1. Au5Zn3 [P4/mmm], +0.5% biaxial strain in the (001) plane: DFT (LDA) density of states within about 0.2 eV of the Fermi energy 0.231 states/eV per atom
2. Hf2CN4 [P-3m1], +1% biaxial strain in the (0001) plane: DFT-PBEsol directionally averaged hole effective mass (harmonic mean) 1.199 m0, E_strain 2.259 meV per atom, average in-plane stress (tensile positive) 3.127 GPa
3. CuCoO4 [I4_1md, No. 109]: AM05 density of states within about 0.4 eV of the Fermi energy 0.725 states/eV per atom, spin polarization P close to the Fermi level -20.15 %, largest atomic spin magnetic moment 0.898 μ_B
4. Cd3SnSSe3 [I4mm, No. 107], lattice parameters set to SnGe3SSe3 values: DFT-HSE06 calculated electronic band gap 0.0 eV